Simulation summary

At the HSE06 level, GdVO4 in #141 (-2.4% uniaxial strain along [001]) shows a largest on-site spin moment of 6.843 Bohr magnetons. At the TM level, K2UBr6 in Fm-3m (remark: doubtful: it includes the strain energy of another functional's geometry) shows a formation energy of -1.69 eV per atom. According to HSE06, ScAuIn in #189 has a computed electronic band gap of 0.00 eV. At the HSE06 level, La2YIn3Te6 in #12 shows a computed lowest direct band-gap energy E_dir of 1.347 eV and a direction-averaged hole mass m_h (harmonic mean) of 0.183 m_e. At the vdW-DF2 level, HfW2S8 in #164 shows a computed lowest direct band-gap energy E_dir of 0.941 eV. At the PBEsol level, Ag2Co3 in #139 shows an atomic volume of 13.0 Å3/atom. According to HSE12, C12H10Cl2HgN2O4 in P-1 (at 0.5 GPa) has a computed electronic band gap of 3.77 eV. At the r²SCAN level, Si5Ge6C in #156 (-0.75% uniaxial strain along [0001]) shows an atomic volume of 19.8 Å3/atom. At the MACE-MPA-0 (machine-learned potential) level, NbMnPtAl in #216 shows a formation energy of -0.44 eV per atom. According to PBEsol, Hg3Zn2S5 in #119 (remark: doubtful: the gap is so narrow that the bands may be inverted) has a direction-averaged hole mass m_h (harmonic mean) of 0.088 m_e. At the WC level, BaSb4O6 in #123 shows an atomic volume of 16.4 Å3/atom. According to HSE06, ScLiO2 in #194 has a computed electronic band gap of 5.32 eV. At the HSE06 level, KAcFeH6 in P3m1 shows a formation energy of -0.33 eV per atom. According to PET-OMat-S (machine-learned potential), Cd6S2SeTe3 in C2/m has a shear modulus (VRH average) of 22.03 GPa, a Hill Young's modulus E_H of 58.19 GPa, a ν (Hill average) of 0.321, a longitudinal sound velocity v_l (polycrystalline) of 3.564 km/s, a transverse wave speed c_T in a polycrystalline solid of 1.831 km/s and a θ_D from elastic constants of 208.0 K. According to PET-OMat-S (machine-learned potential), Ba2ZnGa in Imm2 (remark: without LO-TO splitting) has a highest phonon wavenumber at q = 0 (without LO–TO splitting) of 151 cm^-1. At the r²SCAN level, BaNbSbO6 in #149 shows an atomic volume of 15.8 Å3/atom. According to HSE06, Ga3Al5PAs7 in Pm has a lattice constant a of 6.915 Å, a lattice parameter b of 3.997 Å, a unit cell dimension c of 13.25 Å, a ρ of 4.143 g/cm3, a mean nearest-neighbor separation of 2.434 Å and a β (conventional cell) of 100.1 deg. At the r²SCAN level, SrSnZr2O6 in R3 (at 4 GPa) shows an average electron effective mass of 0.78 m_e. At the r²SCAN level, PbZrTi2O7 in #11 (on the lattice of PbHf2ZrO7) (remark: doubtful) shows an average electron effective mass of 3.36 m_e. According to TM, V3Ge in #223 (on the lattice of V3Sn) has a density of states within about 0.2 eV of the Fermi energy of 1.568 states/eV per atom. At the r²SCAN level, W3Si2 in P4/mbm (+2% biaxial strain in the (001) plane) shows a (001) out-of-plane strain of -2.362 %. At the HSE06+D3(BJ) level, ZnB2C8N8 in #164 shows a computed lowest direct band-gap energy E_dir of 7.412 eV. At the PET-OMAD-S (machine-learned potential) level, In7As3Bi4 in #160 shows a formation energy of -0.02 eV per atom. According to r2SCAN+SOC, TaPd6Zn in #123 (at 3 GPa) has a density of states within about 0.2 eV of the Fermi energy of 0.359 states/eV per atom.